Crystal & Symmetry & System & Method & Remark & Result \\
\hline
Ru_2 adsorbed on F-covered α-cristobalite SiO2(101) (4.9 F/nm²) & - & lowest-energy structure found, unreacted with the surface & r²SCAN+rVV10 & this method missed its lab check; rests on an intact structure that is metastable against reacting with the surface & binding energy per atom against isolated adatoms (positive if bound) 1.13 eV; energy to detach one atom as an isolated adatom 2.26 eV; energy per atom relative to the bulk metal 5.02 eV; binding energy per atom against free atoms (positive if bound) 1.65 eV \\
La,Y-codoped polar orthorhombic (Pca2_1) HfO2 with La on 6.25% and Y on 6.25% of the cation sites and compensating vacancies on 3.12% of the O sites & - & fully relaxed, one Hf28La2Y2O62 SQS, uniform shift-across (SA) switching path through Pbcm, O passing through the cation planes & DFT (PBEsol) & the same calculation in r2SCAN+rVV10 missed its lab check; real films switch at far lower fields & intrinsic coercive field from the path's steepest slope (forward) 26.6 MV/cm; intrinsic coercive field from the path's steepest slope (backward) 17.7 MV/cm \\
4H-CSi & - & oxygen substituting for carbon (O_C), hexagonal C site, spin moment 0 μB in charge state +2 and 1 μB in charge state +1 & DD-r²SCAN & such values missed their lab check & relaxation energy (charge +2, from the geometry of charge +1) 0.78 eV; Huang Rhys factor (charge +2, from the geometry of charge +1) 19; effective phonon energy (charge +2, along the +2/+1 configuration coordinate) 38 meV; relaxation energy (charge +1, from the geometry of charge +2) 0.54 eV; Huang Rhys factor (charge +1, from the geometry of charge +2) 11; effective phonon energy (charge +1, along the +2/+1 configuration coordinate) 42 meV \\
Ta at the (11-21)[1-100] symmetric tilt grain boundary in hcp Ru & - & occupying Ru lattice sites, 2.39 solutes per nm² & PBEsol + Landauer transport & the same calculation in r2SCAN missed its lab check on pure metals' clean boundaries; may not be converged & specific resistance added to the clean boundary's 0.097 fΩ m²; specific resistance 0.495 fΩ m²; mean electron reflection probability 43.6 %; Landauer conductance per area 0.8802 ×10¹⁵ S/m² \\
an adlayer of cod on Ir(211) & - & 1.09 nm² cell, cod: 1,5-cyclooctadiene & rev-vdW-DF2 & not checked against measurements & mean adsorption energy per adsorbate (negative if bound) (0.9 per nm²) -3.26 eV; mean adsorption energy per adsorbate (negative if bound) (1.8 per nm²) -2.99 eV; mean adsorption energy per adsorbate (negative if bound) (2.7 per nm²) -2.42 eV \\
Σ5 (001) twist grain boundary in rock-salt ZrN & - & - & DFT (PBEsol) & not checked against measurements; the cut leaves faces that lie above the crystal's plain ones & work of separation 1.65 J/m² \\
monoclinic (P21/c) HfO2 where La and Ti occupy 12.5% and 6.25% of the cation sites and compensating vacancies occupy 3.12% of the O sites & - & cell and ions relaxed to zero stress, single Hf26La4Ti2O62 SQS cell & HSE06 hybrid DFT & not checked against measurements & shortest edge of the pseudocubic cell 5.174 Å; middle edge of the pseudocubic cell 5.200 Å; longest edge of the pseudocubic cell 5.353 Å \\
hexagonal B2Ti & P6/mmm & cobalt substituting for boron (Co_B), Δμi ≤ 0 and vacancy E_f ≥ 0 as the only bounds on the rich limits, no limits from other compounds & PBEsol on r²SCAN geometries & not checked against measurements; may not be converged with the cell's size & solution energy (Ti-rich, Co from bulk Co) 2.09 eV; solution energy (B-rich, Co from bulk Co) 3.79 eV \\
the aqueous equilibrium [B(OH)3] + C2H4O2 ⇌ [B(C2H3O2)(OH)2] + H2O & - & ligand, in any protonation state: acetate & PBE0-D3(BJ)/SMD//B3LYP-D4 with no outer waters & not checked against measurements, and ωB97M-V/SMD's mean absolute error on binding constants is 8.1 log units & log10 of the equilibrium constant at 25 °C -5.3 \\
In-Ga-O in the amorphous phase (In:Ga at. ratio 1:1) & - & Ga atom (bonded to 4 O at 1.81 to 1.93 Å), defect-free quenched configuration #3 & LAK on r²SCAN geometries & such values missed their lab check; a learned potential made the glass & quadrupole coupling C_Q of ⁷¹Ga -18.2 MHz \\
amorphous Si3N4 surface with 4.3 NH2 nm⁻² and 4.3 NH nm⁻² & - & reaction N-H* + Ru(EtCp)2 → N-Ru(EtCp)* + EtCpH (Ru(EtCp)2 = bis(ethylcyclopentadienyl)ruthenium) at a full inhibitor layer of pivalic acid (bound by tBuCOOH + NH2* → C5H9O2* + NH3; 3.4 per nm²), 1.16 nm² supercell, gas pressure 10 Pa & transition-state theory on rev-vdW-DF2//r²SCAN+rVV10 & not checked against measurements; a structure isn't fully relaxed; from a constrained structure, not a true saddle; its edge-sharing tetrahedra may be unusually reactive; one patch of a glass that a learned potential made; the slab has a lower form; with estimated vibrations & log10 of the rate constant of the reaction from the adsorbed state in s⁻¹ (250 °C) -80.9 \\
amorphous HfO2 with 6.7 OH per nm² & - & reaction O-H* + MoCl5 → O-MoCl4* + HCl at a full inhibitor layer of ethanol (bound by EtOH + OH* → C2H5O* + H2O; 5.9 per nm²), 1.19 nm² cell & optB88-vdW//r²SCAN+rVV10 & not checked against measurements; from a constrained structure, not a true saddle; one patch of a glass that a learned potential made & transition-state energy (relative to the separated reactants) 0.21 eV; activation barrier (from the adsorbed state) 1.12 eV; shift of the transition-state energy by the inhibitor (inhibited less uninhibited surface, each at its best site) 2.10 eV \\
a-In–Ga–Zn–O with cation ratio In:Ga:Zn = 3:1:1 & - & O atom (neighbours In at 2.05 Å (which has 5 O), In at 2.11 Å (4 O), In at 2.13 Å (5 O); 3.69 Å from the defect) at an O vacancy holding one H (charge 0; as H on metal; the missing O was bonded to 3 In; nearest metals In at 1.9 Å, In at 2.1 Å, In at 2.5 Å, Zn at 2.6 Å and In at 3.6 Å) & r2SCAN meta-GGA & a learned potential made the glass; this form is never the stable one in HSE06 & net s spin on the atom (in its PAW sphere) 0.003 electrons; net p spin on the atom (in its PAW sphere) 0.046 electrons \\
amorphous In-Ga-Zn oxide (In:Ga:Zn = 1:1:4) & - & O atom (bonded to 1 In and 3 Zn; 3.62 Å from the defect) at interstitial H (charge -1; as a hydroxyl; nearest metals Zn at 2.4 Å, Zn at 2.4 Å, Ga at 3.1 Å, In at 3.4 Å and Ga at 3.4 Å) & HSE06 on r²SCAN geometries & such values missed their lab check; a learned potential made the glass; metals trap two of the electrons, and in HSE06 such forms are almost never as stable as charge +1 & quadrupole coupling C_Q of ¹⁷O -2.49 MHz \\
hafnon (HfO4Si) & - & boron substituting for silicon (B_Si), charge +1, spin 1, about C2v symmetry, nucleus: Si with 4 O at 1.62 to 1.63 Å, 3.53 Å from the atom with the most spin, mean of 2 alike & PBEsol on HSE06 geometries & a lower, rearranged state exists; another electronic state than HSE06's; the isotropic part lacks core polarization & isotropic ²⁹Si hyperfine coupling a 0.85 MHz; axial ²⁹Si hyperfine coupling b (A∥ = a + 2b) -0.18 MHz \\
a-In–Ga–Zn–O with cation ratio In:Ga:Zn = 10:1:1 & - & O atom (bonded to 4 In; 3.96 Å from the defect) at an O vacancy (charge 0; the missing O was bonded to 4 In; nearest metals In at 1.7 Å, In at 2.3 Å, In at 2.6 Å, In at 2.7 Å and Ga at 3.4 Å) & r2SCAN meta-GGA & such values missed their lab check; a learned potential made the glass; it may ionize in a larger cell; the sign means little, as η is near 1 & quadrupole coupling C_Q of ¹⁷O 2.40 MHz; field-gradient asymmetry η 0.90 \\